DFT results

Q: What does TASK give for tetragonal germanium disulphide (GeS$_{2}$) in I-42d, tetragonal?
A: The calculated band gap is 3.58 eV.
Measurements on GeS2 (amorphous, glass) find an optical gap of 3.2 eV (approximate).